Computed values

| Formula | Space group | Case | Method | Remark | Work function [eV] | measured |
|---|---|---|---|---|---|---|
| orthorhombic Ru5VTa2(100) slab | Pbam | d_slab = 8.0 Å | BEEF-vdW | - | 4.38 | - |
| InSn3Bi | P21/m | (100) surface, 7.7 Å film | HSE | - | 3.77 | - |
| tetragonal InCu3(100) slab | I4/mmm | d_slab = 3.8 Å | HSE | - | 4.17 | - |
| cubic TcCaF6(110) slab | Fm-3m | d_slab = 8.8 Å | DFT-LDA | - | 4.92 | - |
| orthorhombic V3SiC(001) slab | Pnma | d_slab = 11.1 Å | vdW-DF3-opt2 | doubtful: the k-mesh, or the interpolation on it, may be too coarse | 4.47 | - |
| orthorhombic Mo2C(010) slab | Pnnm | d_slab = 10.4 Å | r2SCAN+D3(BJ)-ATM | - | 3.74 | Mo2C (phase not stated): work function = 4.74 eV |
| tetragonal Al2PdPtLa(100) slab | P4/nmm | d_slab = 4.4 Å | r2SCAN+SOC | - | 2.94 | - |
| hexagonal Sc2MgB6(10-10) slab | P6/mmm | d_slab = 18.6 Å | r²SCAN | - | 3.77 | - |
| WReS4 | Cm | sheet, 2 layers | DFT-LDA | - | 4.53 | - |
| CaCdPb | P-62m | (10-10) surface, 20.0 Å film | r²SCAN | - | 3.18 | - |
| orthorhombic InCu2Ca(001) slab | Pmma | d_slab = 14.3 Å | r²SCAN | - | 3.52 | - |
| orthorhombic VBaS3(010) slab | Cmc2_1 | d_slab = 17.1 Å | GGA-PBEsol | - | 3.45 | - |
| monoclinic MoTa3N4(110) slab | P2/m | d_slab = 7.5 Å | HSE | - | 4.39 | - |
| hexagonal SnZrScC(11-20) slab | P6_3mc | d_slab = 8.3 Å | GAM | - | 3.30 | - |
| rhombohedral Al2Ag4Mg(0001) slab | R-3m | d_slab = 6.9 Å | r2SCAN+rVV10 | doubtful | 3.70 | - |
| rhombohedral Zn4AgAu3(11-20) slab | R-3m | d_slab = 11.0 Å | GGA-PBEsol | - | 4.78 | - |